Crystal, Space group, System, Functional, Result
C6H10S2, P21/c, +0.75% biaxial strain in the (001) plane, HISS, calculated band gap 5.34 eV
orthorhombic chromium monocarbide (CrC), Cmcm, -, DFT (PBEsol), density of states within about 0.2 eV of the Fermi level 0.579 states/eV per atom; mean Fermi velocity 3.630 10⁵ m/s
trigonal Cd₅CuO₆, P31m, -, DFT (r2SCAN), magnetic moment 0.08 μB/atom
Mn4Pt2CuAg, C222, +3% biaxial strain in the (001) plane, DFT (r2SCAN), density of states within about 0.2 eV of the Fermi level 0.349 states/eV per atom; largest spin moment on one atom 3.859 μB